ωB97X-D3(BJ) run on reactant complex of the gas-phase reaction HF + Si(OH)3(Si(OH)3) → SiH(OH)3 + SiF(OH)3, singlet; second reactant: a molecular model of an oxygen vacancy, which is an Si-Si bond; surface modeled: silica finished: S − S(separated reactants) at 298 K and 1 bar = -132.0 J/(mol K), d(H–O) of the additional bond between the reactants = 1.58 Å, H–O Mayer BO (additional inter-reactant bond) = 0.12, net charge of the first reactant fragment from Hirshfeld population analysis = -0.07 e
a mean-field microkinetic model on optB88-vdW//rev-vdW-DF2 (worse than guessing on published processes) run on thermal ALD of WSi2 on Si-terminated tetragonal WSi2(112) using WCl6, SiH4 and H2 in sequence, doses: 10 Pa for 2 s then 100 Pa for 10 s then 100 Pa for 10 s, with 5 s purges (remark: this model missed its lab check; some by-products' volatility is assumed; saturation is unsure, as dense layers rebuild the surface; a dose's limit may be the assumed depth at some temperatures) finished: lowest deposition temperature within the ALD window, scanned from 50 to 400 °C = 375 °C, atomic layer deposition window, upper temperature (scanned 50–400 °C) = 400 °C
PBE0-D3(BJ)/SMD//B3LYP-D4 run on the aqueous cleavage of the Nb-O bond of NbO(OH)2-ONbO(OH)2 (a cluster model of Nb2O5) by H2O2 (keeping its O-O bond), 3 further explicit waters, etchant at 1 mol/L, a path on which the metal first binds the new group (remark: this method missed its lab check; the change with temperature is unreliable; the metal has fewer neighbors than in many solids, so may react far more easily than its film; the metal may hold too few waters; ωB97M-V's barriers on metals are below measured ones; forms with a further bridge, which can be much lower, were left out) finished: log10 of the per-bond transition state theory rate in s⁻¹ at 80 °C in 1 M etchant = 8.2
HSE06 on r2SCAN geometries run on a-In-Ga-O (cation ratio In:Ga = 2:1), In atom (bonded to 6 O; 2.80 Å from the defect) at interstitial H (charge +1; as a hydroxyl; nearest metals In at 2.5 Å, In at 2.6 Å, Ga at 2.6 Å, In at 2.6 Å and In at 2.7 Å) (remark: such values missed their lab check, which had only other elements; a learned potential made the glass) finished: ¹¹⁵In nuclear quadrupole coupling constant (C_Q) = 191 MHz